Simulation summary

## monoclinic HfO2 (P21/c), La-for-Hf substitution paired with Cu at an interstitial site, charge -1, spin 1/2, about C1 symmetry, nucleus: Hf with 7 O at 2.10 to 2.26 Å and 1 Cu at 2.69 Å, 2.69 Å from the atom with the most spin
HSE06 hybrid DFT results
remark: hardly checked against measurements for such a metal; this charge is never the stable one; the orbital term is left out, and may be large; the isotropic part lacks core polarization
smallest-magnitude principal value of the ¹⁷⁷Hf hyperfine tensor: -3.69 MHz
¹⁷⁷Hf HFC principal value Aii (second largest in magnitude): -6.22 MHz
¹⁷⁷Hf principal hyperfine coupling constant (largest in magnitude): 6.72 MHz

## Nb at the coincidence interface of Rh(111) with Ta-terminated WC-type TaN(0001), one solute atom per 1.00 nm², matched at 16:13 surface cells, rotated by 13.9°, TaN strained by 1.5% and 1.5%
r2SCAN meta-GGA results
remark: this method missed its lab check; an idealized interface, with no sites tried inside the TaN; the host has moments that may be an artifact; the conductor would break within itself first
Rice-Wang embrittlement energy per solute atom, signed negative for embrittlers and positive for cohesion enhancers, solute ending up on the TaN fracture surface: 2.28 eV
change in work of separation per unit area, solute on the TaN fracture surface: 0.37 J/m^2

## reaction Rh(CH2CHCHCH2)(Cp)* → Rh(CH2CHCCH2)(Cp)* + H* on Rh(211) precovered with 1.7 (Cp) per nm², in-plane cell area 1.78 nm²
RPBE//rev-vdW-DF2 results
remark: the layer rearranges into a higher form than its reference, and a lower one may exist; the search may have missed a lower arrangement of the layer; it binds differently on the clean surface
TS energy shift, covered minus clean surface, gas-referenced: 1.61 eV

## gas-phase dissociative ionization e⁻ + V(SiMe3)Cl3 → VCl3 + SiMe3⁺ + 2 e⁻
B2GP-PLYP-D3(BJ)//ωB97X-D3(BJ) results
remark: not checked against measurements; spin-contaminated
thermochemical reaction threshold ΔE(0 K): 7.79 eV

## S-doped AlSb (F-43m, 5.4×10²⁰ cm⁻³, 3.12% of Sb sites substituted), ordered neutral dopants, r2SCAN+rVV10 lattice parameters of the pristine host, spin-orbit coupling neglected
r2SCAN meta-GGA results
remark: not checked against measurements; its carriers are neither clearly free nor bound
Ec(L) − E_CBM in the undoped host: 0.229 eV
Γ-valley energy relative to the conduction band minimum in the undoped host: 0.626 eV

## amorphous ternary oxide containing indium and gallium in a mole ratio of 1 to 1, O atom (neighbours Ga at 1.88 Å (which has 4 O), Ga at 1.98 Å (5 O), In at 2.20 Å (5 O), In at 2.61 Å (5 O); 2.25 Å from the defect) at an O vacancy (charge 0; the missing O was bonded to 3 In and 1 Ga; nearest metals In at 1.7 Å, In at 2.0 Å, In at 2.4 Å, Ga at 2.4 Å and Ga at 3.4 Å), broadening of 1 eV, energy axis shifted so the ZnO peak matches experiment
LAK with a full core hole on r2SCAN geometries results
remark: not checked against measurements; a learned potential made the glass
O K-edge absorption cross section at the 1st of 3 peaks: 0.84 Mb
oxygen K-edge photoabsorption cross section at peak 2 of 3: 0.97 Mb
O K-edge NEXAFS cross section at the 3rd of 3 maxima: 0.33 Mb

## InP, Au-for-In substitution, ground-state configuration in each charge state
DD-r2SCAN results
remark: the spin is unsure
relaxation volume in charge state 0: -8.1 Å³
lower bound over defect orientations of the formation energy change per unit tensile biaxial strain in the (001) plane, defect charge 0: -4 meV/%
maximum dE_f/dε over defect orientations for biaxial tensile strain in the (001) plane, charge state 0: 51 meV/%
dE_f/dε for uniaxial stress ∥ [110] (ε > 0 in tension, q = 0, min. over orientations): -35 meV/%
strain sensitivity of the defect formation energy under [110] uniaxial tensile stress, signed maximum over orientations (q = 0): 31 meV/%

## wurtzite GaN (P63mc), Ca on Ga's site next to Si on Ga's site, charge 0, C1 symmetry
HSE06 at r2SCAN's lattice results
average Si–N bond length over 2 bonds to the defect Si: 1.747 Å

## reaction Ti(N(CH3)2)3Cp(g) + [AlCl3]2(g) + 3 H2(g) → TiAl(s) + AlCp(g) + 3/2 HN(CH3)2(g) + 3/2 CH3NCH2(g) + 6 HCl(g)
rev-vdW-DF2 results
remark: this method missed its lab check, putting depositions too far uphill
reaction energy (electronic): 11.30 eV
ΔG at 200 °C with each gas at 1 bar: 7.37 eV
ΔG at 300 °C with each gas at 1 bar: 6.59 eV
ΔG at 400 °C with each gas at 1 bar: 5.83 eV

## amorphous In-Zn oxide (In:Zn = 1:2), O atom (bonded to 4 Zn; 3.42 Å from the defect) at interstitial H (charge +1; as a hydroxyl; nearest metals Zn at 2.3 Å, Zn at 2.4 Å, Zn at 2.5 Å, In at 2.6 Å and Zn at 2.7 Å)
HSE06 on r2SCAN geometries results
remark: such values missed their lab check; a learned potential made the glass; includes a lasting rearrangement of the glass
C_Q (e²qQ/h) of ¹⁷O: 2.24 MHz

## tetragonal ZrO2:Sr,W (P42/nmc, 6.25% Sr and 6.25% W relative to all cations), fully relaxed, single Zr28Sr2W2O64 SQS
r2SCAN+rVV10 results
crystal volume per cation-sublattice site: 34.33 Å³

## beta-Si3N4, Si vacancy paired with H at an interstitial site, M_tot = 0 μ_B at q = -1, M_tot = 1 μ_B at q = -2, metastable state at q = -2
r2SCAN meta-GGA results
remark: one charge is never the lowest (negative U); the carrier moves to other atoms on the way, and a lower barrier may exist; one vibration describes it poorly; from an extrapolated curve; such barriers missed their lab check, and real ones can be far lower
Marcus barrier for electron capture in charge state -1: 0.09 eV

## MoOCl3* → MoOCl2* + Cl* on Mo(110) already carrying 10.7 × 10¹⁴ O adatoms/cm², in-plane cell area 1.12 nm²
optB88-vdW//rev-vdW-DF2 results
remark: the same calculation in rev-vdW-DF2 missed its lab check on clean surfaces' barriers; the layer has a lower arrangement that the search missed; the layer rearranges into a higher form than its reference, and a lower one may exist
apparent activation energy relative to the gas-phase reactant: -2.69 eV
TS energy shift, covered minus clean surface, gas-referenced: 2.42 eV

## unsupported orthorhombic GeO2(100) film (α-PbO2 type, Pbcn, 6 cation layers), hkl in the 4.3 × 5.3 × 4.8 Å cell setting, 3 H2O/25 Å² adsorbed on each face
r2SCAN+rVV10 results
remark: not checked against measurements; some molecules are loosely bound and turn easily; sensitive to the arrangement of H
mean Bader charge of H2O bound to no cations (at the face with the higher vacuum level): 0.03 e

## SiO2(101) (α-cristobalite, single SiOH: 4.9 nm⁻²), O atom (in C10H24N3O3W; bonded to 2 O) of the adsorbed product of the step O-W(NtBu)2(NMe2)* + O3 → O-W(NtBu)2(NMeCH2-OOOH)* (earlier: W(NtBu)2(NMe2)2 binds at O-H and loses NMe2 as HNMe2), adsorbate coverage of 0.61 per nm²
r2SCAN ΔSCF on r2SCAN+rVV10 geometries results
remark: not checked against measurements; the product may have lower forms
initial-state part of the O 1s shift (relative to O bonded to 2 O in gaseous O3): -4.21 eV

## TaN (P-62m), In-for-Ta substitution, lowest-energy inequivalent site, rich limits bounded by the elemental phases or spontaneous vacancy formation, competing compounds not considered
r2SCAN meta-GGA results
remark: not checked against measurements; may not be converged with the cell's size
defect formation energy of dissolved In, Ta-rich chemical potentials, bulk In reference: 4.07 eV
defect formation energy of dissolved In, N-rich chemical potentials, bulk In reference: 1.37 eV